First-principles data

Si(OEt)4 adsorbed on α-cristobalite SiO2(101) with 4.9 single silanols per nm², coverage 0.61 per nm², intact | r2SCAN+rVV10 | deformation energy of the surface 0.33 eV | deformation energy of the adsorbate 0.17 eV | interaction energy of the deformed adsorbate and surface -1.83 eV | nonlocal dispersion term of the adsorption energy -0.51 eV